When SrCaGe [F-43m, no. 216] is calculated with r2SCAN, the average electron effective mass is 0.52 m₀.
We ran r2SCAN+D3(BJ)-ATM on ordered Cd0.75Zn0.25Se0.25Te0.75 [R3m, no. 160] and found that its average electron effective mass is 0.10 m₀.
We ran PBEsol on Au2SiS3 [Cmc21, no. 36] and found that its average electron effective mass is 0.40 m₀.
When Ca3SnTe4 [Pm-3m, no. 221] is calculated with LDA, the average electron effective mass is 0.08 m₀.
We ran PBEsol+D3(BJ) on ordered Cs2NaAs0.5P0.5 [P-6m2, no. 187] and found that its average electron effective mass is 0.15 m₀.
We ran PBEsol+D3(BJ) on LiAg2Ga3O6 [C2/m, no. 12] and found that its average electron effective mass is 0.42 m₀.
When CaMg5As4 [P-3m1, no. 164] is calculated with PBEsol, the average electron effective mass is 0.35 m₀.
When HgZnSe2 [I-42d] is calculated with r2SCAN, the average electron effective mass is 0.05 m₀.
When KSnBrI2 [P21/m, no. 11] is calculated with rVV10, the average electron effective mass is 0.65 m₀.
We ran LDA on Cu2ZnHfS4 [I-42m, no. 121] (remark: doubtful) and found that its average electron effective mass is 0.65 m₀.
We ran HSE06 on HgZn3STe3 [P3m1] and found that its average electron effective mass is 0.11 m₀.
We ran LDA on ordered Ca2MgSb0.5As0.5Bi [Cm, no. 8] and found that its average electron effective mass is 0.29 m₀.